Simulation summary

| Compound | Case | Theory | Remark | Result |
|---|---|---|---|---|
| ZrO2 + 6.25 at.% Al (cation basis), orthorhombic Pbca, antipolar, with 1.56% of O sites empty to balance the dopant charge | on a (001) polar-phase template at -3% epitaxial strain, in its own energetically favored orientation, one Zr30Al2O63 quasirandom configuration | DFT (PBEsol) | not checked against measurements | energy relative to the polar orthorhombic Pca2_1 film -55.5 meV per formula unit |
| gaseous ZnMe2 | name: dimethylzinc | ωB97X-D3(BJ) | - | zero-point vibrational energy 1.925 eV |